First-principles data

Pb₄Sn₃Se₇ (space group #166), R3̄m chemical order, 29% hetero-pairs
functional: DFT-PBE
remark: doubtful: it includes the strain energy of another functional's geometry
energy relative to the R-3m order with 43% unlike pairs: -0.541 meV/atom

Mg₄Zn₃O₇ (space group #166), R3̄m chemical order, 14% hetero-pairs
functional: MACE-MPA-0 (machine-learned potential)
energy relative to the R-3m order with 43% unlike pairs: 2.006 meV/atom